DFT results

According to r2SCAN with spin–orbit coupling, p-type carriers in SnNS in P2_1/c has a (PF/τ)_max (300 K) of 23 ×10¹⁰ W/(m K² s), a (PF/τ)_max (600 K) of 47 ×10¹⁰ W/(m K² s) and a (PF/τ)_max (900 K) of 70 ×10¹⁰ W/(m K² s).

According to HSE06 with spin–orbit coupling, conduction-band electrons in CuBiO3 in Pnma has a (PF/τ)_max (300 K) of 15 ×10¹⁰ W/(m K² s), a (PF/τ)_max (600 K) of 31 ×10¹⁰ W/(m K² s) and a (PF/τ)_max (900 K) of 40 ×10¹⁰ W/(m K² s).

At the HSE06 with spin–orbit coupling level, p-type carriers in ZnMg3O4 in P4/mmm shows a (PF/τ)_max (300 K) of 16 ×10¹⁰ W/(m K² s), a (PF/τ)_max (600 K) of 29 ×10¹⁰ W/(m K² s) and a (PF/τ)_max (900 K) of 41 ×10¹⁰ W/(m K² s).

According to HSE06 with spin–orbit coupling, p-type carriers in NbNaO2F2 in P2_1/c (remark: The holes are so heavy that they may hop rather than move in bands, which the calculation assumes) has a (PF/τ)_max (300 K) of 15 ×10¹⁰ W/(m K² s), a (PF/τ)_max (600 K) of 16 ×10¹⁰ W/(m K² s) and a (PF/τ)_max (900 K) of 17 ×10¹⁰ W/(m K² s).

At the r2SCAN with spin–orbit coupling level, conduction-band electrons in Ta2O5 (ditantalum pentoxide) in C2 shows a largest ratio of power factor to scattering time at 300 K with a thermopower of at least 100 μV/K in magnitude of 11 ×10¹⁰ W/(m K² s).

At the r2SCAN with spin–orbit coupling level, p-type carriers in double perovskite MgCa2TeO6 (remark: The holes are so heavy that they may hop rather than move in bands, which the calculation assumes) shows a (PF/τ)_max (300 K) of 14 ×10¹⁰ W/(m K² s), a (PF/τ)_max (600 K) of 16 ×10¹⁰ W/(m K² s) and a (PF/τ)_max (900 K) of 16 ×10¹⁰ W/(m K² s).

According to HSE06 with spin–orbit coupling, conduction-band electrons in alpha-elemental boron in R-3m has a (PF/τ)_max (300 K) of 33 ×10¹⁰ W/(m K² s), a (PF/τ)_max (600 K) of 78 ×10¹⁰ W/(m K² s) and a (PF/τ)_max (900 K) of 120 ×10¹⁰ W/(m K² s).

At the r2SCAN with spin–orbit coupling level, p-type carriers in Rh2GaBiS6 in P2_1/m (remark: The undoped crystal's own electrons and holes change the coefficient by 10 μV/K or more up to 10¹⁸ per cm³ at 600 K and up to 10¹⁹ at 900 K, and the second set's often at heavier doping and lower temperature too. Those values hang on the gap, and on giving electrons and holes the same relaxation time. r2SCAN usually makes a gap too narrow. HSE06 gives these bands a gap of 1.55 eV) shows a (PF/τ)_max (300 K) of 5.2 ×10¹⁰ W/(m K² s), a (PF/τ)_max (600 K) of 9.5 ×10¹⁰ W/(m K² s) and a (PF/τ)_max (900 K) of 14 ×10¹⁰ W/(m K² s).

According to r2SCAN with spin–orbit coupling, electrons in Ag2S3 in Fdd2 (remark: The undoped crystal's own electrons and holes change the coefficient by 10 μV/K or more up to 10¹⁸ per cm³ at 900 K, and the second set's often at heavier doping and lower temperature too. Those values hang on the gap, and on giving electrons and holes the same relaxation time. r2SCAN usually makes a gap too narrow. HSE06 gives these bands a gap of 1.71 eV) has a (PF/τ)_max (300 K) of 11 ×10¹⁰ W/(m K² s), a (PF/τ)_max (600 K) of 29 ×10¹⁰ W/(m K² s) and a (PF/τ)_max (900 K) of 41 ×10¹⁰ W/(m K² s).

At the r2SCAN with spin–orbit coupling level, electrons in K2Al2O3F2 in C2/m shows a (PF/τ)_max (300 K) of 3.0 ×10¹⁰ W/(m K² s), a (PF/τ)_max (600 K) of 8.2 ×10¹⁰ W/(m K² s) and a (PF/τ)_max (900 K) of 15 ×10¹⁰ W/(m K² s).

At the r2SCAN with spin–orbit coupling level, electrons in Si2SeS3 in Cm shows a (PF/τ)_max (300 K) of 7.0 ×10¹⁰ W/(m K² s), a (PF/τ)_max (600 K) of 18 ×10¹⁰ W/(m K² s) and a (PF/τ)_max (900 K) of 30 ×10¹⁰ W/(m K² s).

According to r2SCAN with spin–orbit coupling, electrons in ZnC8O4F4·4H2O in P-1 (remark: The electrons are so heavy that they may hop rather than move in bands, which the calculation assumes) has a (PF/τ)_max (300 K) of 4.3 ×10¹⁰ W/(m K² s), a (PF/τ)_max (600 K) of 3.2 ×10¹⁰ W/(m K² s) and a (PF/τ)_max (900 K) of 2.3 ×10¹⁰ W/(m K² s).

According to r2SCAN with spin–orbit coupling, conduction-band electrons in Ca2Sb2O2Se3 in C2/m (remark: The undoped crystal's own electrons and holes change the coefficient by 10 μV/K or more up to 10¹⁸ per cm³ at 600 K and up to 10¹⁹ at 900 K, and the second set's often at heavier doping and lower temperature too. Those values hang on the gap, and on giving electrons and holes the same relaxation time. r2SCAN usually makes a gap too narrow. HSE06 gives these bands a gap of 0.63 eV) has a largest ratio of power factor to scattering time at 300 K with a thermopower of at least 100 μV/K in magnitude of 9.4 ×10¹⁰ W/(m K² s) and a largest ratio of power factor to scattering time at 600 K with a thermopower of at least 100 μV/K in magnitude of 55 ×10¹⁰ W/(m K² s).

According to HSE06 with spin–orbit coupling, p-type carriers in ZnLaSbO in P4/nmm has a largest ratio of power factor to scattering time at 300 K with a thermopower of at least 100 μV/K in magnitude of 4.7 ×10¹⁰ W/(m K² s) and a largest ratio of power factor to scattering time at 600 K with a thermopower of at least 100 μV/K in magnitude of 24 ×10¹⁰ W/(m K² s).

According to r2SCAN with spin–orbit coupling, p-type carriers in Ag3AsSe4 in I-42m (remark: The undoped crystal's own electrons and holes change the coefficient by 10 μV/K or more up to 10¹⁹ per cm³ at 300 K, up to 10²⁰ at 600 K and up to 10²⁰ at 900 K, and the second set's often at heavier doping and lower temperature too. Those values, of which some even have their sign reversed, hang on the gap, and on giving electrons and holes the same relaxation time. r2SCAN usually makes a gap too narrow. HSE06 gives these bands a gap of 0.56 eV) has a largest ratio of power factor to scattering time at 300 K with a thermopower of at least 100 μV/K in magnitude of 24 ×10¹⁰ W/(m K² s).

At the HSE06 with spin–orbit coupling level, electrons in Sr3AlAs3 in Cmce shows a (PF/τ)_max (300 K) of 4.0 ×10¹⁰ W/(m K² s), a (PF/τ)_max (600 K) of 12 ×10¹⁰ W/(m K² s) and a (PF/τ)_max (900 K) of 22 ×10¹⁰ W/(m K² s).

According to r2SCAN with spin–orbit coupling, conduction-band electrons in SnCdSb2 in I-42d (remark: The undoped crystal's own electrons and holes change the coefficient by 10 μV/K or more up to 10¹⁸ per cm³ at 300 K, up to 10¹⁹ at 600 K and up to 10¹⁹ at 900 K, and the second set's often at heavier doping and lower temperature too. Those values hang on the gap, and on giving electrons and holes the same relaxation time. r2SCAN usually makes a gap too narrow) has a largest ratio of power factor to scattering time at 300 K with a thermopower of at least 100 μV/K in magnitude of 9.1 ×10¹⁰ W/(m K² s).

At the HSE06 with spin–orbit coupling level, p-type carriers in Ga2ZnSeS3 in P1 shows a largest ratio of power factor to scattering time at 300 K with a thermopower of at least 100 μV/K in magnitude of 11 ×10¹⁰ W/(m K² s).

At the HSE06 with spin–orbit coupling level, electrons in BiInSe3 in Cmc21 shows a (PF/τ)_max (300 K) of 5.0 ×10¹⁰ W/(m K² s), a (PF/τ)_max (600 K) of 18 ×10¹⁰ W/(m K² s) and a (PF/τ)_max (900 K) of 35 ×10¹⁰ W/(m K² s).

At the HSE06 with spin–orbit coupling level, p-type carriers in TiLaGe3 in P6_3/mmc shows a (PF/τ)_max (300 K) of 0.010 ×10¹⁰ W/(m K² s).

At the HSE06 with spin–orbit coupling level, p-type carriers in PbCa3H2 in Cmcm shows a (PF/τ)_max (300 K) of 4.1 ×10¹⁰ W/(m K² s), a (PF/τ)_max (600 K) of 11 ×10¹⁰ W/(m K² s) and a (PF/τ)_max (900 K) of 18 ×10¹⁰ W/(m K² s).

According to r2SCAN with spin–orbit coupling, conduction-band electrons in o-silicon diphosphide in Pbam has a (PF/τ)_max (300 K) of 25 ×10¹⁰ W/(m K² s), a (PF/τ)_max (600 K) of 64 ×10¹⁰ W/(m K² s) and a (PF/τ)_max (900 K) of 94 ×10¹⁰ W/(m K² s).

At the HSE06 with spin–orbit coupling level, holes in Ca2LaSbO6 in P21/c shows a (PF/τ)_max (300 K) of 13 ×10¹⁰ W/(m K² s), a (PF/τ)_max (600 K) of 25 ×10¹⁰ W/(m K² s) and a (PF/τ)_max (900 K) of 30 ×10¹⁰ W/(m K² s).

According to r2SCAN with spin–orbit coupling, p-type carriers in Al2GeO5 in Cmcm has a (PF/τ)_max (300 K) of 25 ×10¹⁰ W/(m K² s), a (PF/τ)_max (600 K) of 39 ×10¹⁰ W/(m K² s) and a (PF/τ)_max (900 K) of 43 ×10¹⁰ W/(m K² s).